[r²SCAN+rVV10] bilayer Au2S: interfacial normal stiffness = 69.3 GPa/nm, tangential stiffness = 6.56 GPa/nm, interlayer gap d_gap (nucleus to nucleus) = 1.62 Å
[r²SCAN+rVV10 with HSE06 band edges] P21/m V2O5(001) on Pmmn CrSBr(001): ΔEv (V2O5 relative to CrSBr) = -2.02 eV, ΔEc (V2O5 relative to CrSBr) = -0.919 eV
[r²SCAN+rVV10] BAs(111)B with a Mo2C(101) overlayer, lattice match 2: minimum interfacial distance = 1.59 Å, interface dipole potential step ΔV = -0.916 eV
[r²SCAN+rVV10 with HSE06 band edges] hexagonal BN(0001)/GaP(111)A interface, lattice match 3: ΔEv (BN relative to GaP) = -2.42 eV, ΔEc (BN relative to GaP) = 0.881 eV